- Ca₂Cu₄GaSi₃ (space group No. 115), neutral missing Si atom (4-fold site), 30-atom cell, chemical potentials of the pure elements: HSE06 (remark: doubtful: it includes the strain energy of another functional's geometry) defect formation energy 1.31 eV
- ordered Mg₀.₅Zn₁.₅RhSi (space group No. 156), neutral missing Si atom (site 1 of 2), 32-atom cell, chemical potentials of the pure elements: r2SCAN defect formation energy 2.06 eV
- TaSi₂C₃ (space group No. 8), neutral missing Si atom (site 2 of 4), 36-atom cell, chemical potentials of the pure elements: PET-OMat-S (machine-learned potential) defect formation energy 2.92 eV
- Cs₂SrMnBr₆ (space group No. 164), neutral missing Cs atom, 30-atom cell, chemical potentials of the pure elements: MACE-MPA-0 (machine-learned potential) defect formation energy 3.17 eV
- ScZn2SbO6 (space group R3), neutral Zn vacancy (site 2 of 2), 40-atom cell, from the pure elements: HSE06 (remark: doubtful: it includes the strain energy of another functional's geometry) defect formation energy 7.19 eV
- TiTa₃ (space group No. 123), neutral missing Ta atom (next to 4 Ta and 4 Ti), Ti-rich limit, 32-atom supercell: r2SCAN defect formation energy 2.58 eV
- FeCo₂ (space group No. 160), neutral missing Co atom (6-fold site), Fe-rich limit, 24-atom supercell: HSE06 (remark: doubtful: it includes the strain energy of another functional's geometry) defect formation energy -0.99 eV
- AsNbO₄ (space group No. 2), neutral interstitial Cu, 36-atom cell, chemical potentials of the pure elements: PBEsol (remark: doubtful: it includes the strain energy of another functional's geometry) defect formation energy 1.87 eV
- Ta₆Ga₅ (space group No. 194), neutral missing Ta atom (11-fold site), Ta-rich limit, 44-atom supercell: HSE06 (remark: doubtful: it includes the strain energy of another functional's geometry) defect formation energy 2.67 eV
- Ba₂MgGa₃Al₄ (space group No. 115), neutral missing Al atom (site 2 of 3), 30-atom cell, chemical potentials of the pure elements: HSE06 (remark: doubtful: it includes the strain energy of another functional's geometry) defect formation energy 1.02 eV
- TiWP₂ (space group No. 164), neutral missing Ti atom, 36-atom cell, chemical potentials of the pure elements: r2SCAN+SOC defect formation energy 3.38 eV
- SrCa3Zn8 (space group P3m1), neutral Zn vacancy (site 4 of 4), 36-atom cell, from the pure elements: HSE06 (remark: doubtful: it includes the strain energy of another functional's geometry) defect formation energy 0.96 eV